Crystal & Space group & Case & Theory & Result \\
\hline
Mn8MoW3 & P3m1, No. 156 & neutral W on the Mn site (W_Mn) (site 1 of 4), 36-atom host supercell, chemical potentials taken from the elemental phases & r2SCAN+rVV10 & formation energy 0.89 eV \\
Cu2BeSiS4 & I-42m, No. 121 & - & r2SCAN & calculated widest gap near the Fermi level 1.855 eV; calculated gap between filled and empty levels 1.855 eV \\